First-principles data

r2SCAN ΔSCF on r2SCAN+rVV10 geometries predicts that an O atom (bonded to Mo) of intact adsorbed MoOCl4 on SiO2 (amorphous, dried, strained and exposed Si, free OH: 1.4/nm²) (coverage = 0.69/nm2) (remark: not checked against measurements; one small patch, and a learned potential made the glass; the surface is metastable, as it has a lower form; at best metastable, as a reacted form is lower) has an O 1s initial-state shift vs. Mo-bound O in MoOCl4(g) of 0.39 eV.
r2SCAN ΔSCF on r2SCAN+rVV10 geometries predicts that a surface O atom (bonded to W of the adsorbate; 2.8 Å above the adsorbate-free surface's top heavy atom) beside reacted WF6 (split into F5OW (with O from the slab, on Hf) and F (on Hf)) on bare monoclinic HfO2(001) (coverage 0.95 per nm²) (remark: its lab check passed, but had no case like this; the surface is metastable, as it has a lower form; other products may be lower) has a ΔBE_initial(O 1s) vs. substrate peak of 2.02 eV.